First-principles data

Crystal, System, Method, Remark, Result
"freestanding Hf0.5Zr0.5O2 membrane with (001) faces and 2 cation layers, derived from the tetragonal P42/nmc polymorph", "indexed on a 3.6 × 3.6 × 5.2 Å cell, Hf and Zr in alternate planes, with 2 × (O replaced by 2 F) on each face per 26 Å² cell", r2SCAN on r2SCAN+rVV10 geometries, "not checked against measurements; the film left that phase as it relaxed, and what it became depends on the search", "excess energy normalised to surface area, averaged over both sides, taking the crystal and free HF and H2O at 0 K as zero -1.521 J/m²; relative energy ΔE with the bulk m-phase (P21/c) and isolated HF and H2O at 0 K as reference states -1103.0 meV per cation; abs. face-to-face vacuum-level offset 0.00 eV"
"freestanding (101)-oriented ZrO2 thin film 8 cation layers thick, cut from the ferroelectric orthorhombic Pca2_1 phase", "polar axis c, with 1 × (O replaced by NH) on each face per 37 Å² cell", PBEsol on r2SCAN+rVV10 geometries, not checked against measurements; includes the effect of the field from its faces' net charge; it may have no barrier to the lower form; only metastable, "excess energy normalised to surface area, averaged over both sides, taking the crystal and free NH3 and H2O at 0 K as zero 2.203 J/m²; relative energy ΔE with the bulk m-phase (P21/c) and isolated NH3 and H2O at 0 K as reference states 689.6 meV per cation; ΔE per O → NH substitution vs. the bare slab (NH3 in, H2O out, negative if favorable) 0.970 eV"